| Crystal | Case | Theory | Remark | Stable charge across the gap of Si [e] |
|---|---|---|---|---|
| an O vacancy with added NH near the interface of SiO2 on Si(001) (model 2) | 1.4 Å into the amorphous SiO2 from interface 1 | HISS | one site in one model; shallow levels aren't counted | 0.00 |
| substitutional P on the Si site near the Si(001) surface covered with Si4O5N2 | distance from interface 1 into the Si: 3.5 Å | r²SCAN | one site in one model; shallow levels aren't counted | 1 |
| interstitial oxygen near the interface between HfO2 and Si(001) | 0.5 Å into the Si from interface 2, the lower (001) face of Si against HfO2, bonded to 2 Si at charge 0 | r²SCAN | one site in one model; shallow levels aren't counted | 0.00 |
| P in the Si dangling-bond site backed by two Si and one O, near the interface between HfSiO4 and Si(001) | 0.7 Å deep in Si, interface 1, top HfSiO4/Si(001) interface | TASK | one site in one model; shallow levels aren't counted | 0.00 |